DFT results

According to PBEsol+D3(BJ), an isolated sheet of InBiSe3 in R3m, rhombohedral (3L) (remark: doubtful) has an electron affinity of 5.50 eV.

According to r2SCAN+rVV10, the ZnHg2Te3(010) surface in Imm2, orthorhombic (13.8 Å thick) has an electron affinity of 4.29 eV.

At the DFT-PBE level, the (010) surface of TaNbAsP in Imm2 (3.4 Å film) shows an electron affinity of 4.75 eV.

According to PBEsol+D3, an isolated sheet of Al2SeS in P-3m1, trigonal (3L) (remark: doubtful) has an electron affinity of 4.27 eV.

According to DFT (LDA), an isolated sheet of ZrPbS2F2 in P4mm, tetragonal (1-layer) (remark: doubtful) has an electron affinity of 5.29 eV.

According to DFT (LDA), an isolated sheet of W2Te3S in Cm, monoclinic (1-layer) has an electron affinity of 3.96 eV.

According to DFT-PBEsol, the Si2CGe(100) surface in Pmn21, orthorhombic (9.9 Å thick) has an electron affinity of 4.55 eV.

According to HSEsol, an isolated sheet of GeSb2Se4 in R3m, rhombohedral (1-layer) (remark: doubtful) has an electron affinity of 5.63 eV.

At the r2SCAN+rVV10 level, an isolated sheet of NbBiSn2O6 in R3, rhombohedral (1-layer) shows an electron affinity of 2.81 eV.

According to PW91, an isolated sheet of MoSSe (remark: doubtful) has an electron affinity of 3.78 eV.

At the HSE06@PBE level, the rock-salt sodium hydride(001) surface (21.5 Å thick) shows an electron affinity of 0.82 eV.

According to DFT (LDA), an isolated sheet of Mo2S3Se in P21/m, monoclinic (2L) has an electron affinity of 4.71 eV.

At the HSE06@PBE level, the (11-20) surface of Li3LaCSe in P3m1 (8.1 Å film) shows an electron affinity of 1.84 eV.

At the PBE0@PBE level, an isolated sheet of bismuth(III) telluride (Bi2Te3) shows an electron affinity of 4.09 eV.

When MoS2 (P63/mmc) is measured, the electron affinity is 4 eV. At the DFT (LDA) level, an isolated sheet of 3R-molybdenum(IV) sulfide in R3m, rhombohedral (5L) (remark: doubtful) shows an electron affinity of 4.44 eV.

According to HSE06@PBE, the gamma-YDS(010) surface in P21/c, monoclinic (10.8 Å thick) has an electron affinity of 1.93 eV.

At the DFT-PBEsol level, the (001) surface of SnZnSi2O6 in C2/c (10.2 Å film) shows an electron affinity of 3.38 eV.

At the DFT-r2SCAN level, the BaTeS2(100) surface in P-421m, tetragonal (7.2 Å thick) shows an electron affinity of 3.91 eV.

According to HSEsol, the PdCdO2(110) surface in Pmna, orthorhombic (7.0 Å thick) has an electron affinity of 4.60 eV.

At the r2SCAN+D3(BJ) level, the (010) surface of InGa3N4 in Cm (4.9 Å film) shows an electron affinity of 4.41 eV.

At the DFT-PBEsol level, the Ge2Si(100) surface in C2/m, monoclinic (hydrogen-terminated film, 5.9 Å thick) shows an electron affinity of 3.14 eV.

According to DFT-PBE, the SnPbS2(10-10) surface in R-3m, rhombohedral (7.1 Å thick) has an electron affinity of 4.04 eV.

At the HSE06@PBE level, a sheet of α-Hg2MoO4 in C2/c (1 layer) shows an electron affinity of 4.13 eV.

Experiment gives SiO2 (amorphous) an electron affinity of 0.9 eV (298 K). At the DFT-PBE level, the (110) surface of orthorhombic tridymite (SiO2) in C2221 (13.2 Å film) shows an electron affinity of 4.93 eV.